Calculated properties

crystal, method, remark, result
In/SiGe(001) interface, r2SCAN meta-GGA, -, interfacial energy σ 0.500 J m-2
PtSSe/WSTe vdW heterojunction, r²SCAN+rVV10 with HSE06 band edges, this method failed a lab check: barrier for holes, VBO (bottom layer relative to the top layer) 1.30 eV
LaAsTe(100) (Pnma)/ZnO(10-10) (P63mc) heterointerface, r²SCAN+rVV10 with HSE06 band edges, -, VBO (film relative to the substrate) 2.46 eV; CBO (film relative to the substrate) 0.395 eV
PbBi2Te4/PtTeS vdW heterojunction, HSE06 with r²SCAN's spin-orbit shift, -, theoretical Eg(bottom layer) 1.23 eV
LaMg2(110) (Fd-3m) on ZnTe(110) (F-43m), r²SCAN+rVV10, this method failed a lab check: work of separation, work of separation (WoS) 1.54 J m-2
KF(100) (Fm-3m) on CaCd2As2(0001) (P-3m1), r²SCAN+rVV10, -, work of separation (WoS) 0.468 J m-2; minimum distance across the interface d_min 2.39 Å; interfacial dipole shift -1.53 eV
As2Se3(010) (P21/c) contacted by MoP(10-11) (P-6m2), r²SCAN+rVV10 with HSE06 band edges, this method failed a lab check: a barrier's change between two metals on one substrate, electron Schottky barrier 1.26 eV; hole Schottky barrier 0.702 eV
"LiPd(10-10) (P-6m2) on Ba2ZnAs2(010) (Ibam), fit 3", r²SCAN+rVV10, this method failed a lab check: work of separation, work of separation (WoS) 1.50 J m-2
R32 Ni3S2(10-11) on Fm-3m TbN(100), r²SCAN+rVV10 with HSE06 band edges, this method failed a lab check: a barrier's change between two metals on one substrate; 4f levels left out, electron Schottky barrier 0.266 eV; hole Schottky barrier 0.463 eV
"CdTe/InAs1−xSbx (x = 0.875) heterojunction, pseudomorphic on InSb(110)", HSE06 with spin–orbit coupling, a layer has next to no gap; this method failed a lab check: barrier for electrons, CBO (second layer relative to the first layer) -0.699 eV
R3m Sb2TeSe2(0001) on Ibam Ba2ZnSb2(010), r²SCAN+rVV10 with HSE06 band edges, -, VBO (film relative to the substrate) -0.833 eV; CBO (film relative to the substrate) -0.944 eV
Ti5Si3/CdZnTe2(001) interface, r2SCAN meta-GGA, -, interfacial energy σ 0.723 J m-2
XeIF7(001) (I4/m) on CaZnF4(001) (I41/a), r²SCAN+rVV10, -, work of separation (WoS) 0.153 J m-2; minimum distance across the interface d_min 2.56 Å; interfacial dipole shift -0.511 eV
"Zr(10-10) (P63/mmc) on HfO2(010) (Pbca), fit 2", r²SCAN+rVV10, this method failed a lab check: work of separation, work of separation (WoS) 2.93 J m-2
NbGe2/Ge(111) interface, r²SCAN with HSE06 band edges, -, electron Schottky barrier 0.632 eV; hole Schottky barrier 0.0211 eV
Cu(100) (Fm-3m) on AgCuS(010) (Cmcm), r²SCAN+rVV10, -, minimum distance across the interface d_min 2.31 Å; interfacial dipole shift -0.826 eV
"P63mc AlN(10-10) on P4/mmm Ca3BN3(110), fit 2", r²SCAN+rVV10, -, work of separation (WoS) 1.42 J m-2; minimum distance across the interface d_min 2.07 Å; interfacial dipole shift 1.65 eV
R-3m Ge4As2Te7(0001) on F-43m GaAs(111)B, r²SCAN+rVV10, -, work of separation (WoS) 0.487 J m-2; minimum distance across the interface d_min 2.65 Å; interfacial dipole shift -0.696 eV
Ga2O3(100) (C2/m) on CdSnP2(100) (I-42d), r²SCAN+rVV10, -, work of separation (WoS) 0.257 J m-2; minimum distance across the interface d_min 2.67 Å; interfacial dipole shift 0.693 eV
KErS2(0001) (R-3m) on Mg2Sn(111) (Fm-3m), r²SCAN+rVV10, -, work of separation (WoS) 0.495 J m-2; minimum distance across the interface d_min 2.43 Å; interfacial dipole shift -2.38 eV
CuAu(101)/Mo2N(001), r²SCAN+rVV10, -, "interfacial cleavage energy 2.89 J m-2; effective work of adhesion min(W_sep, 2γ_metal) 2.81 J m-2; equilibrium contact angle 0 °; interface spacing 2.17 Å"
I-42d CuInS2(101) on C2/m In2Ge2O7(010), r²SCAN+rVV10 with HSE06 band edges, -, VBO (film relative to the substrate) 2.73 eV; CBO (film relative to the substrate) 0.0422 eV
PdS2(001) (Pbca) on RuS2(100) (Pa-3), r²SCAN+rVV10, -, work of separation (WoS) 1.37 J m-2; minimum distance across the interface d_min 2.42 Å; interfacial dipole shift 0.299 eV
ML phosphorene/PdTe2, r²SCAN+rVV10, -, work of adhesion W_adh for rigid separation 0.340 J m-2; interface distance d 3.34 Å; contact work function 4.80 eV; shift of the vacuum level caused by the 2D overlayer -0.0200 eV